Relaxed structures from a DFT study of interstitial O near the interface of Hf0.5Zr0.5O2/SiO2 on Si(001)

They can include metastable forms and reference structures, such as a clean host or a free molecule. Learned potentials proposed many of the starting structures, and made any amorphous part.

A periodic cell (H4Hf17O131Si122Zr16), relaxed in r2SCAN:
290
Lattice="10.8885 0 0 0 10.8885 0 1.0861 -0.355 38.0228" pbc="T T T"
O 2.911 2.723 0.187
O 8.372 8.119 0.211
Si 4.108 3.832 0.296
Si 9.502 9.291 0.261
Si 2.062 7.089 0.375
Si 1.709 1.665 0.511
Si 7.598 1.855 0.543
Si 7.237 7 0.529
Si 4.182 9.402 0.457
Si 9.272 3.623 0.581
Si 0.3 8.181 1.546
Si 2.934 0.038 1.708
Si 8.53 0.051 1.7
Si 5.751 2.785 1.667
Si 3.091 5.478 1.695
Si 0.169 2.77 1.843
Si 8.37 5.4 1.799
Si 5.693 8.215 1.794
Si 4.364 1.395 3.025
Si 9.842 6.818 2.999
Si 1.582 9.533 3.037
Si 1.625 4.173 3.059
Si 4.386 6.808 3.141
Si 7.098 9.608 3.066
Si 9.834 1.317 3.19
Si 6.991 4.121 3.169
Si 5.702 0.042 4.426
Si 2.988 2.761 4.387
Si 0.273 5.502 4.437
Si 2.961 8.188 4.413
Si 8.464 8.189 4.378
Si 0.302 -0.029 4.504
Si 8.405 2.721 4.452
Si 5.698 5.478 4.543
Si 1.659 1.392 5.796
Si 7.045 1.383 5.813
Si 4.305 4.098 5.82
Si 9.79 4.108 5.782
Si 1.615 6.849 5.803
Si 7.109 6.856 5.81
Si 9.788 9.517 5.812
Si 4.337 9.552 5.782
Si 8.417 0.01 7.139
Si 0.265 2.744 7.145
Si 2.998 0.032 7.171
Si 5.686 2.745 7.159
Si 2.959 5.481 7.156
Si 8.442 5.465 7.17
Si 0.253 8.171 7.178
Si 5.712 8.201 7.155
Si 4.358 1.393 8.54
Si 9.769 1.377 8.497
Si 1.608 4.126 8.512
Si 7.047 4.101 8.514
Si 4.341 6.822 8.512
Si 1.616 9.543 8.514
Si 7.073 9.56 8.523
Si 9.787 6.822 8.552
Si 5.735 0.037 9.886
Si 11.102 -0.009 9.851
Si 8.39 2.721 9.868
Si 2.997 2.794 9.858
Si 5.692 5.458 9.882
Si 11.138 5.455 9.902
Si 2.993 8.193 9.874
Si 8.409 8.188 9.898
Si 1.603 1.392 11.099
Si 9.722 4.097 11.216
Si 1.623 6.833 11.236
Si 7.029 6.829 11.245
Si 4.391 9.551 11.216
Si 7.066 1.373 11.305
Si 4.358 4.116 11.294
Si 9.746 9.549 11.288
Si 3.005 0.096 12.428
Si 11.095 2.666 12.456
Si 2.999 5.525 12.624
Si 8.375 5.471 12.599
Si 5.713 8.195 12.649
Si 11.145 8.181 12.601
Si 8.364 -0.027 12.716
Si 5.715 2.738 12.682
Si 1.561 4.053 13.734
Si 1.702 9.617 13.769
Si 4.315 1.323 13.96
Si 9.815 1.337 13.953
Si 9.765 6.825 13.958
Si 7.045 4.134 14.056
Si 4.283 6.935 14.064
Si 7.029 9.495 14.175
Si 2.652 2.524 15.088
Si 10.97 5.192 15.101
Si 0.585 0.191 15.186
Si 8.757 2.979 15.219
Si 5.871 5.78 15.332
Si 3.306 8.783 15.25
Si 5.124 10.41 15.271
Si 8.262 7.859 15.476
O 1.598 1.395 15.632
O 9.879 4.091 15.71
O 7.083 6.776 15.792
H 0.876 5.821 16.179
O 3.071 3.339 16.43
O 8.194 2.205 16.546
O 11.221 10.253 16.584
H 5.405 -0.048 16.672
O 5.107 5.434 16.731
O 2.51 8.655 16.713
O 8.929 8.132 16.959
Si 1.302 9.367 17.559
O 6.478 3.587 17.893
Si 7.856 2.747 18.034
Si 2.589 3.396 17.974
O 10.029 5.935 17.981
O 1.064 3.993 18.082
Si 5.305 4.674 18.135
Si 9.793 7.526 18.203
O 11.237 8.255 18.247
O 9.219 3.501 18.533
O 2.665 1.916 18.594
Si 10.501 4.523 18.646
O 3.822 4.228 18.653
O 1.981 10.27 18.717
O 7.426 1.546 19.001
O 5.924 5.604 19.307
Si 2.06 0.773 19.548
O 8.996 7.757 19.626
O 11.438 1.271 19.906
O 6.623 10.114 19.994
O 10.736 4.794 20.216
Si 7.503 0.578 20.279
O 9.098 0.274 20.449
Si 6.355 5.234 20.825
O 2.923 0.604 20.898
Si 10.364 1.044 21.068
O 7.809 4.595 21.094
Si 9.187 8.031 21.219
Hf 5.969 8.84 21.33
O 5.27 4.185 21.462
O 6.336 6.71 21.519
O 10.374 8.99 21.549
O 7.057 1.238 21.676
O 3.244 5.774 21.698
Zr 9.716 4.499 21.823
O 10.009 2.435 21.896
O 4.117 8.26 21.927
O 7.845 8.621 22.035
O 9.327 6.637 22.093
O 2.837 3.158 22.189
Si 3.875 4.379 22.226
O 1.523 7.689 22.186
O 11.006 0.305 22.364
Si 2.995 7.196 22.41
O 5.371 10.308 22.601
Hf 3.133 1.063 22.809
Zr 11.548 9.243 23.141
O 11.288 4.815 23.17
O 2.55 9.988 23.308
Zr 7.568 6.669 23.354
Hf 6.558 0.878 23.568
O 4.878 1.974 23.608
O 1.574 1.832 23.768
O 6.438 5.043 23.84
O 3.819 4.606 23.887
Hf 10.411 1.566 23.971
O 8.388 1.992 24.024
O 8.84 4.896 23.951
O 3.317 7.208 24.084
O 5.852 7.64 24.079
Hf 1.827 3.84 24.213
Zr 4.408 9.218 24.158
O 11.457 7.845 24.715
Zr 10.41 6.04 24.776
O 8.707 7.486 24.824
O 10.59 10.647 24.778
O 6.224 10.17 24.915
Zr 7.493 3.639 25.046
Hf 5.007 5.951 25.015
O 3.692 0.348 25.1
O 10.964 3.092 25.293
O 1.371 5.485 25.509
O 6.556 1.696 25.581
Zr 4.514 2.233 25.786
O 2.672 3.033 25.958
O 5.566 4.05 25.952
Hf 2.128 7.323 26.066
O 3.682 8.774 26.077
O 6.676 6.294 26.342
O 3.748 6.044 26.569
O 9.748 6.003 26.649
O 8.59 9.76 26.578
Zr 6.79 -0.238 26.804
Hf 8.269 7.598 26.827
Hf 10.496 10.448 26.826
O 1.42 0.793 26.896
O 1.234 9.125 26.919
O 7.968 3.766 26.953
Zr 2.986 10.482 26.953
O 9.895 1.477 27.104
Hf 0.891 2.733 27.204
O 4.677 0.886 27.4
O 6.476 8.798 27.607
Zr 6.451 4.936 27.915
O 1.862 6.873 28.107
O 9.921 7.928 28.096
O 7.245 1.144 28.241
O 10.357 3.931 28.247
Hf 8.838 2.52 28.442
O 4.855 3.642 28.44
O 2.199 3.757 28.408
Zr 3.311 5.462 28.571
O 7.974 6.194 28.586
Hf 9.906 5.867 28.814
O 5.176 6.388 28.922
O 2.722 9.721 28.939
O 10.566 10.338 28.915
Zr 11.67 8.516 29.047
Zr 5.555 1.891 29.252
O 0.869 1.863 29.411
O 7.232 3.476 29.449
Hf 5.746 8.32 29.443
O 5.378 10.462 29.706
O 3.677 1.502 29.963
O 11.024 6.929 30.195
O 9.219 1.907 30.333
Hf 2.286 2.944 30.307
O 7.356 8.229 30.442
O 2.873 5.048 30.475
Zr 10.835 0.491 30.645
Hf 3.582 10.355 30.573
O 9.468 4.72 30.741
O 4.358 8.444 30.925
O 11.737 9.361 30.966
O 5.748 2.563 31.31
Zr 7.829 3.261 31.458
O 1.896 0.879 31.709
O 0.923 3.673 31.725
Si 10.467 4.541 31.987
Si 7.652 8.401 32.019
O 3.404 3.334 32.238
O 7.019 4.963 32.193
Hf 11.1 7.868 32.217
O 9.82 0.077 32.337
O 2.318 7.192 32.318
O 9.104 7.826 32.301
O 7.4 9.935 32.438
O 7.718 1.669 32.628
Si 4.773 2.58 32.62
Zr 2.415 5.153 32.584
O 11.131 5.813 32.713
O 3.165 9.813 32.704
O 6.412 7.604 32.804
O 4.239 1.073 32.948
Si 8.358 0.243 32.986
O 4.656 5.935 33.047
Hf 3.991 7.935 32.992
Si 2.721 0.442 33.061
O 9.525 3.684 33.055
Si 6.296 5.969 33.191
O 5.464 3.232 33.951
O 11.147 8.727 34.004
O 1.988 0.63 34.459
O 2.403 5.264 34.528
O 8.293 0.132 34.619
O 7.058 5.946 34.633
Si 9.49 3.51 34.71
O 3.347 7.691 34.87
O 10.656 2.447 35.223
O 8.178 2.729 35.169
O 1.127 2.983 35.319
O 9.458 4.981 35.324
O 9.191 7.547 35.35
Si 10.711 8.178 35.449
O 3.607 2.412 35.482
Si 5.192 2.706 35.486
Si 2.401 6.529 35.533
Si 7.704 1.238 35.629
Si 2.176 1.722 35.643
Si 8.365 6.175 35.58
O 6.075 1.345 35.668
O 11.765 7.007 35.827
O 5.555 3.725 36.708
O 10.802 9.267 36.682
O 2.881 5.979 36.984
O 8.273 0.912 37.087
O 2.063 0.993 37.075
O 7.804 6.091 37.098
H 10.825 3.726 37.28
H 5.926 9.646 37.288
O 4.182 7.928 37.973

A periodic cell (H4Hf17O131Si122Zr16), relaxed in r2SCAN:
290
Lattice="10.8885 0 0 0 10.8885 0 1.0861 -0.355 38.0228" pbc="T T T"
O 2.909 2.666 0.257
Si 4.104 3.781 0.254
Si 2.042 7.044 0.335
O 8.382 8.087 0.252
Si 9.518 9.254 0.258
Si 4.176 9.344 0.421
Si 1.758 1.532 0.452
Si 7.173 7.04 0.509
Si 7.543 1.687 0.575
Si 9.162 3.476 0.809
Si 0.326 8.156 1.542
Si 5.724 2.702 1.632
Si 3.105 5.438 1.645
Si 8.393 5.441 1.716
Si 2.965 10.858 1.724
Si 0.217 2.696 1.792
Si 5.679 8.211 1.822
Si 8.556 10.855 1.753
Si 4.392 1.32 3.033
Si 1.666 4.118 3.017
Si 9.888 6.779 2.983
Si 1.628 9.461 3.045
Si 7.079 3.998 3.081
Si 4.41 6.736 3.115
Si 7.116 9.547 3.103
Si 9.875 1.249 3.195
Si 5.735 -0.007 4.449
Si 3.018 2.705 4.367
Si 0.306 5.434 4.409
Si 3.006 8.111 4.415
Si 8.498 8.126 4.383
Si 8.463 2.652 4.455
Si 5.777 5.414 4.479
Si 0.364 10.802 4.504
Si 1.699 1.348 5.796
Si 7.083 1.335 5.82
Si 4.367 4.042 5.775
Si 9.828 4.061 5.777
Si 1.645 6.785 5.79
Si 7.148 6.789 5.798
Si 4.367 9.493 5.784
Si 9.825 9.469 5.803
Si 8.458 -0.039 7.138
Si 0.302 2.695 7.142
Si 3.015 5.43 7.129
Si 5.746 8.142 7.147
Si 3.033 -0.017 7.17
Si 5.721 2.701 7.154
Si 8.479 5.412 7.169
Si 0.288 8.121 7.169
Si 4.395 1.345 8.536
Si 9.807 1.329 8.496
Si 1.66 4.077 8.496
Si 7.081 4.054 8.512
Si 4.377 6.771 8.507
Si 9.823 6.776 8.548
Si 1.649 9.495 8.509
Si 7.113 9.505 8.514
Si 11.14 -0.056 9.851
Si 5.774 -0.01 9.878
Si 3.035 2.746 9.857
Si 8.427 2.675 9.866
Si 0.296 5.411 9.888
Si 5.729 5.413 9.882
Si 3.029 8.149 9.869
Si 8.447 8.141 9.898
Si 1.637 1.35 11.1
Si 9.759 4.058 11.208
Si 1.659 6.792 11.231
Si 7.062 6.787 11.246
Si 4.426 9.511 11.212
Si 7.101 1.329 11.302
Si 4.393 4.074 11.294
Si 9.781 9.507 11.288
Si 3.042 0.059 12.431
Si 11.126 2.628 12.455
Si 8.412 5.431 12.6
Si 3.035 5.489 12.623
Si 11.183 8.141 12.6
Si 5.745 8.159 12.648
Si 8.398 -0.067 12.716
Si 5.751 2.699 12.682
Si 1.591 4.021 13.728
Si 1.733 9.582 13.768
Si 4.347 1.293 13.965
Si 9.841 1.305 13.954
Si 9.798 6.792 13.958
Si 7.074 4.1 14.059
Si 4.311 6.907 14.066
Si 7.06 9.459 14.172
Si 2.681 2.503 15.095
Si 11.004 5.161 15.103
Si 0.613 0.159 15.184
Si 8.783 2.945 15.23
Si 5.897 5.753 15.338
Si 3.334 8.759 15.262
Si 5.159 10.379 15.273
Si 8.297 7.831 15.48
O 1.63 1.363 15.611
O 9.912 4.057 15.692
O 7.122 6.741 15.775
H 0.914 5.79 16.176
O 3.076 3.329 16.429
O 8.223 2.18 16.555
O 11.249 10.227 16.577
H 5.451 -0.079 16.67
O 5.119 5.433 16.729
O 2.542 8.648 16.72
O 8.961 8.119 16.951
Si 1.329 9.357 17.576
O 6.513 3.606 17.85
Si 7.876 2.747 18.042
Si 2.604 3.389 17.984
O 10.048 5.928 17.97
O 1.085 3.999 18.088
Si 5.332 4.674 18.141
Si 9.816 7.517 18.215
O 11.266 8.237 18.242
O 9.245 3.498 18.522
O 2.673 1.905 18.586
O 3.849 4.215 18.644
Si 10.52 4.525 18.667
O 1.997 10.273 18.721
O 7.411 1.565 19.007
O 5.947 5.604 19.304
Si 2.068 0.777 19.566
O 9.017 7.77 19.622
O 11.444 1.276 19.901
O 6.619 10.136 20.006
O 10.745 4.813 20.225
Si 7.503 0.596 20.294
O 9.103 0.306 20.436
Si 6.37 5.264 20.839
O 2.93 0.622 20.91
Si 10.366 1.071 21.071
O 7.822 4.617 21.09
Si 9.2 8.062 21.222
Hf 5.968 8.877 21.368
O 5.277 4.224 21.47
O 6.353 6.746 21.51
O 10.393 9.02 21.531
O 7.068 1.264 21.684
O 3.251 5.811 21.71
O 10.017 2.47 21.883
Zr 9.722 4.531 21.852
O 4.111 8.295 21.9
O 7.863 8.66 22.035
O 9.332 6.669 22.09
O 2.851 3.191 22.192
Si 3.883 4.417 22.24
O 1.523 7.718 22.202
O 11 0.336 22.368
Si 3 7.237 22.418
O 5.361 10.357 22.619
Hf 3.143 1.097 22.831
O 11.296 4.858 23.176
Zr 0.66 9.277 23.151
O 2.548 10.019 23.314
Zr 7.581 6.72 23.37
Hf 6.567 0.923 23.586
O 4.886 2.019 23.611
O 1.577 1.872 23.768
O 6.45 5.096 23.847
O 3.825 4.648 23.897
Hf 10.415 1.605 23.983
O 8.397 2.043 24.024
O 8.85 4.941 23.955
O 3.33 7.261 24.092
O 5.857 7.697 24.062
Hf 1.83 3.882 24.227
Zr 4.405 9.276 24.191
O 11.461 7.887 24.728
O 10.593 -0.201 24.777
Zr 10.414 6.082 24.799
O 8.712 7.534 24.835
O 6.235 10.219 24.926
Hf 5.016 5.999 25.023
O 3.696 0.388 25.096
Zr 7.5 3.685 25.071
O 10.967 3.139 25.294
O 1.377 5.53 25.521
O 6.566 1.75 25.58
Zr 4.517 2.28 25.784
O 2.678 3.077 25.962
O 5.57 4.098 25.95
Hf 2.136 7.371 26.085
O 3.69 8.826 26.105
O 6.675 6.35 26.347
O 3.754 6.087 26.575
O 8.596 9.807 26.59
O 9.743 6.051 26.662
Zr 6.794 -0.19 26.823
Hf 8.265 7.657 26.846
Hf 10.501 10.511 26.838
O 1.432 0.845 26.885
O 1.242 9.174 26.929
O 7.966 3.816 26.976
Zr 2.985 10.528 27.001
O 9.893 1.538 27.105
Hf 0.89 2.781 27.223
O 4.697 0.934 27.385
O 6.473 8.854 27.619
Zr 6.456 5 27.935
O 1.88 6.929 28.121
O 9.918 7.97 28.112
O 7.267 1.203 28.238
O 10.353 3.992 28.259
O 4.867 3.722 28.445
O 2.199 3.808 28.411
Hf 8.854 2.568 28.486
Zr 3.325 5.504 28.581
O 7.966 6.257 28.604
Hf 9.893 5.909 28.831
O 5.164 6.466 28.943
O 10.588 10.4 28.892
O 2.698 9.817 28.99
Zr 11.658 8.561 29.053
Zr 5.572 1.942 29.24
O 11.711 1.933 29.372
O 7.244 3.537 29.473
Hf 5.711 8.422 29.472
O 5.388 10.556 29.701
O 3.672 1.595 29.888
O 11.017 6.941 30.203
Hf 2.254 2.963 30.308
O 9.199 1.966 30.384
O 7.346 8.32 30.432
O 2.862 5.077 30.486
Hf 3.575 10.5 30.632
Zr 10.873 0.521 30.665
O 9.436 4.758 30.781
O 4.383 8.564 30.998
O 11.585 9.369 30.954
O 5.787 2.552 31.295
Zr 7.828 3.291 31.508
O 1.88 0.899 31.646
O 0.926 3.729 31.731
Si 10.461 4.574 32.009
Si 7.599 8.446 32.02
O 3.429 3.352 32.223
Hf 11.026 7.882 32.204
O 9.81 0.08 32.303
O 6.957 4.97 32.312
O 2.265 7.212 32.296
O 9.032 7.827 32.331
O 2.84 9.767 32.517
O 7.374 9.977 32.476
O 4.205 0.961 32.646
Si 4.749 2.499 32.553
Zr 2.447 5.187 32.554
O 7.74 1.714 32.732
O 11.108 5.849 32.738
O 6.331 7.651 32.754
Si 8.377 0.263 32.986
O 4.533 5.997 33.034
Hf 3.848 8.066 33.039
O 9.548 3.713 33.098
Si 2.684 0.372 33.19
Si 6.17 6.044 33.183
O 5.424 3.086 33.932
O 11.084 8.712 34.028
O 1.75 1.258 34.25
O 8.455 0.086 34.616
O 2.2 5.111 34.57
O 3.431 -0.314 34.724
O 6.777 6.137 34.704
Si 9.629 3.706 34.765
O 3.155 7.576 34.871
H 11.848 3.942 35.11
O 9.155 5.15 35.242
O 8.585 2.649 35.359
O 11.082 3.383 35.364
O 9.017 7.69 35.404
Si 10.6 8.163 35.445
Si 2.753 0.902 35.521
Si 5.29 2.589 35.477
Si 2.213 6.429 35.518
Si 7.941 1.198 35.639
Si 8.133 6.335 35.563
O 6.327 1.36 35.691
O 3.764 2.157 35.663
O 11.57 6.91 35.832
O 5.584 3.667 36.694
O 10.799 9.238 36.698
O 2.22 0.663 37.049
O 2.728 5.93 36.993
O 8.417 0.725 37.112
O 7.635 6.213 37.117
H 5.936 9.595 37.269
O 4.2 7.85 37.937

A periodic cell (H4Hf17O131Si122Zr16), relaxed in r2SCAN:
290
Lattice="10.8885 0 0 0 10.8885 0 1.0861 -0.355 38.0228" pbc="T T T"
O 2.807 2.766 0.188
O 8.319 8.145 0.199
Si 4.021 3.854 0.279
Si 9.418 9.345 0.265
Si 1.57 1.733 0.435
Si 2.006 7.077 0.423
Si 4.105 9.413 0.435
Si 7.212 6.99 0.495
Si 7.521 1.824 0.591
Si 9.188 3.602 0.622
Si 0.225 8.2 1.534
Si 2.827 0.073 1.633
Si 5.666 2.797 1.653
Si 3.038 5.473 1.73
Si 5.638 8.21 1.746
Si 8.467 0.053 1.762
Si 8.313 5.41 1.807
Si 0.094 2.776 1.876
Si 4.271 1.399 2.99
Si 9.784 6.83 3
Si 1.524 9.554 3.011
Si 1.56 4.174 3.079
Si 4.345 6.824 3.137
Si 7.022 9.589 3.069
Si 9.781 1.319 3.228
Si 6.923 4.124 3.16
Si 5.621 0.047 4.402
Si 2.928 2.76 4.39
Si 0.214 5.517 4.442
Si 2.909 8.207 4.395
Si 8.402 8.187 4.384
Si 0.259 -0.031 4.515
Si 8.341 2.732 4.458
Si 5.646 5.486 4.544
Si 1.608 1.394 5.806
Si 6.976 1.383 5.798
Si 4.251 4.102 5.815
Si 9.731 4.119 5.784
Si 1.567 6.864 5.794
Si 7.056 6.855 5.818
Si 9.733 9.518 5.812
Si 4.278 9.561 5.779
Si 8.359 0.017 7.13
Si 0.211 2.752 7.144
Si 2.908 5.491 7.149
Si 2.948 0.037 7.178
Si 5.633 2.75 7.155
Si 8.392 5.471 7.179
Si 5.659 8.21 7.151
Si 11.092 8.177 7.178
Si 4.313 1.398 8.542
Si 9.715 1.382 8.491
Si 1.56 4.135 8.508
Si 6.998 4.102 8.514
Si 4.292 6.828 8.508
Si 1.567 9.547 8.517
Si 7.025 9.566 8.52
Si 9.743 6.827 8.555
Si 11.053 -0.001 9.847
Si 5.692 0.044 9.887
Si 8.346 2.726 9.869
Si 2.952 2.803 9.855
Si 5.646 5.465 9.879
Si 11.096 5.461 9.904
Si 2.948 8.198 9.874
Si 8.365 8.196 9.896
Si 1.56 1.398 11.093
Si 9.682 4.101 11.216
Si 1.583 6.839 11.237
Si 6.988 6.834 11.242
Si 4.351 9.553 11.216
Si 7.027 1.377 11.307
Si 4.316 4.123 11.292
Si 9.703 9.556 11.287
Si 2.964 0.102 12.422
Si 11.059 2.672 12.456
Si 2.963 5.532 12.625
Si 8.337 5.477 12.597
Si 11.108 8.192 12.599
Si 8.328 -0.02 12.719
Si 5.676 2.746 12.679
Si 5.678 8.2 12.651
Si 1.529 4.057 13.733
Si 1.667 9.624 13.77
Si 4.279 1.326 13.951
Si 9.785 1.341 13.954
Si 9.731 6.832 13.953
Si 7.011 4.137 14.054
Si 4.253 6.935 14.067
Si 6.999 9.499 14.178
Si 2.626 2.531 15.086
Si 10.939 5.201 15.095
Si 0.558 0.2 15.192
Si 8.728 2.986 15.214
Si 3.277 8.786 15.243
Si 5.846 5.783 15.336
Si 5.091 10.416 15.266
Si 8.238 7.863 15.48
O 1.568 1.408 15.636
O 9.846 4.102 15.704
O 7.057 6.782 15.791
H 0.846 5.831 16.172
O 3.067 3.344 16.424
O 8.175 2.211 16.544
O 11.202 10.264 16.593
H 5.365 -0.037 16.666
O 5.099 5.434 16.743
O 2.486 8.657 16.708
O 8.912 8.124 16.964
Si 1.286 9.372 17.561
O 6.478 3.59 17.913
Si 7.856 2.748 18.037
Si 2.59 3.395 17.97
O 10.026 5.933 17.986
O 1.065 3.991 18.075
Si 5.304 4.677 18.147
Si 9.783 7.523 18.206
O 11.223 8.259 18.249
O 9.225 3.496 18.529
O 2.673 1.912 18.582
Si 10.504 4.52 18.645
O 3.82 4.225 18.658
O 1.978 10.268 18.716
O 7.436 1.54 18.999
O 5.924 5.609 19.318
Si 2.073 0.773 19.543
O 8.994 7.751 19.634
O 0.569 1.278 19.91
O 6.65 10.106 19.993
O 10.75 4.787 20.214
Si 7.527 0.572 20.275
O 9.123 0.269 20.441
Si 6.382 5.23 20.828
O 2.944 0.604 20.889
Si 10.383 1.04 21.068
O 7.837 4.591 21.085
Si 9.209 8.024 21.225
Hf 6.003 8.831 21.33
O 5.306 4.176 21.472
O 6.37 6.702 21.531
O 10.405 8.975 21.542
O 7.088 1.233 21.673
O 3.281 5.768 21.707
Zr 9.74 4.492 21.827
O 10.031 2.429 21.9
O 4.153 8.252 21.937
O 7.873 8.619 22.049
O 9.351 6.63 22.1
O 2.872 3.156 22.196
Si 3.914 4.374 22.236
O 1.557 7.682 22.187
O 11.021 0.294 22.362
Si 3.029 7.189 22.417
O 5.407 10.3 22.6
Hf 3.163 1.054 22.802
Zr 0.689 9.235 23.137
O 11.318 4.809 23.168
O 2.579 9.982 23.301
Zr 7.599 6.658 23.367
Hf 6.596 0.872 23.565
O 4.911 1.961 23.603
O 1.604 1.824 23.759
O 3.86 4.598 23.897
O 6.475 5.027 23.862
Hf 10.443 1.559 23.973
O 8.424 1.988 24.029
O 8.873 4.886 23.958
O 3.349 7.203 24.09
O 5.886 7.626 24.1
Hf 1.86 3.834 24.207
Zr 4.442 9.211 24.159
O 11.484 7.839 24.713
Zr 10.444 6.029 24.78
O 8.739 7.474 24.835
O 10.632 10.642 24.781
O 6.264 10.164 24.912
Hf 5.049 5.939 25.036
O 3.726 0.332 25.095
Zr 7.53 3.63 25.07
O 11.001 3.088 25.292
O 1.408 5.48 25.503
O 6.594 1.692 25.573
Zr 4.55 2.22 25.768
O 2.709 3.02 25.946
O 5.596 4.035 25.987
Hf 2.16 7.325 26.057
O 3.722 8.769 26.079
O 6.718 6.276 26.37
O 3.778 6.05 26.572
O 8.633 9.756 26.575
O 9.788 5.99 26.658
Zr 6.833 -0.244 26.799
Hf 8.31 7.591 26.837
Hf 10.538 10.445 26.828
O 1.469 0.79 26.905
O 1.279 9.127 26.916
O 8.005 3.752 26.976
Zr 3.035 10.477 26.96
O 9.941 1.474 27.103
Hf 0.934 2.73 27.199
O 4.731 0.883 27.388
O 6.527 8.797 27.618
Zr 6.504 4.926 27.96
O 1.887 6.873 28.094
O 9.964 7.925 28.088
O 7.3 1.135 28.236
O 10.402 3.926 28.257
O 2.252 3.777 28.378
Hf 8.892 2.51 28.458
O 4.904 3.665 28.525
Zr 3.361 5.489 28.566
O 8.03 6.181 28.619
Hf 9.962 5.864 28.817
O 5.218 6.414 28.93
O 2.791 9.69 28.941
O 10.617 10.332 28.921
Zr 0.829 8.514 29.044
Zr 5.624 1.869 29.267
O 0.915 1.869 29.405
O 7.304 3.461 29.477
Hf 5.795 8.344 29.461
O 5.416 10.462 29.713
O 3.727 1.479 29.925
O 11.063 6.943 30.19
O 9.258 1.859 30.349
Hf 2.366 2.957 30.256
O 2.867 5.123 30.459
O 7.405 8.238 30.455
Zr 10.898 0.487 30.649
Hf 3.605 10.359 30.588
O 9.557 4.638 30.799
O 4.435 8.473 30.984
O 0.938 9.357 30.963
O 5.895 2.418 31.331
Zr 7.937 3.229 31.496
O 1.968 0.858 31.662
O 1.071 3.657 31.729
O 3.588 3.374 32.017
Si 10.596 4.488 32.018
Si 7.734 8.43 32.025
O 7.072 4.933 32.159
Hf 11.181 7.868 32.223
O 9.194 7.869 32.286
O 9.916 0.088 32.371
O 2.41 7.218 32.368
O 7.486 9.974 32.421
Zr 2.542 5.157 32.546
Si 4.847 2.562 32.577
O 11.221 5.826 32.637
O 7.86 1.715 32.77
O 6.538 7.608 32.846
O 3.192 9.826 32.772
Si 8.455 0.246 33.035
O 4.245 1.096 32.956
O 4.759 5.979 33.042
Hf 4.076 7.963 33.013
Si 2.732 0.464 33.065
O 9.808 3.604 33.165
Si 6.406 5.959 33.183
O 5.425 3.263 33.929
O 11.197 8.733 34.025
O 1.886 0.76 34.375
O 2.938 4.428 34.407
O 1.895 5.43 34.643
O 7.23 5.839 34.587
O 8.361 0.056 34.66
Si 10.047 3.457 34.825
O 3.431 7.643 34.912
O 11.56 2.88 35.184
O 9.264 7.497 35.336
O 8.858 2.524 35.365
O 9.691 4.94 35.372
Si 1.987 1.903 35.538
O 3.594 2.255 35.494
Si 5.158 2.719 35.462
Si 10.697 8.282 35.481
O 6.295 1.55 35.601
Si 8.521 6.072 35.56
Si 7.903 1.242 35.66
Si 2.389 6.675 35.663
O 11.835 7.266 36.043
O 5.438 3.761 36.692
O 10.652 9.401 36.691
O 1.831 1.246 37.018
O 2.871 5.943 37.016
O 7.895 6.007 37.059
O 8.225 0.789 37.168
H 5.833 9.629 37.243
H 10.769 3.658 37.316
O 4.104 7.923 37.983
